compound, case, theory, remark, result
T-phase (P42/nmc) HfO2 (001) film with 8 layers of metal ions and vacuum on both sides, "top and bottom surfaces each with 2 H2O added per 25 Å², Miller indices of the 3.6 × 3.6 × 5.2 Å cell", r²SCAN+rVV10, not checked against measurements; it may have no barrier to the lower form; only metastable, "CN_eff (cation layer 1 from the surface, two-face average) 7.6; CN_eff (cation layer 2 from the surface, two-face average) 6.9; CN_eff (cation layer 3 from the surface, two-face average) 7.2; CN_eff (cation layer 4 from the surface, two-face average) 7.1"
"substrate-free ZrO2 film with a thickness of 6 cation layers, cut parallel to the (001) plane of the polar Pca21 crystal", "polar axis along c, uptake of 2 NH3 per face per 27 Å² cell, face polarity as cut", r²SCAN+rVV10, "not checked against measurements; the film left that phase as it relaxed, and what it became depends on the search", "effective coordination number CN_eff for cation plane 1, starting from the surface with positive polarization charge 6.5; effective coordination number CN_eff for cation plane 2, starting from the surface with positive polarization charge 6.8; effective coordination number CN_eff for cation plane 3, starting from the surface with positive polarization charge 6.8; effective coordination number CN_eff for cation plane 4, starting from the surface with positive polarization charge 6.8; effective coordination number CN_eff for cation plane 5, starting from the surface with positive polarization charge 6.7; effective coordination number CN_eff for cation plane 6, starting from the surface with positive polarization charge 6.6"
"substrate-free Hf0.5Zr0.5O2 film with a thickness of 8 cation layers, cut parallel to the (011) plane of the polar Pca21 crystal", "polar along c, Hf and Zr ordered in alternate layers, positive face with 1 adsorbed H2O minus 1 H⁺, negative face with 1 adsorbed H2O plus 1 H⁺, all per 37 Å²", r²SCAN+rVV10, not checked against measurements, "effective coordination number CN_eff for cation plane 1, starting from the surface with positive polarization charge 5.6; effective coordination number CN_eff for cation plane 2, starting from the surface with positive polarization charge 6.5; effective coordination number CN_eff for cation plane 3, starting from the surface with positive polarization charge 6.8; effective coordination number CN_eff for cation plane 4, starting from the surface with positive polarization charge 6.7; effective coordination number CN_eff for cation plane 5, starting from the surface with positive polarization charge 6.7; effective coordination number CN_eff for cation plane 6, starting from the surface with positive polarization charge 6.7"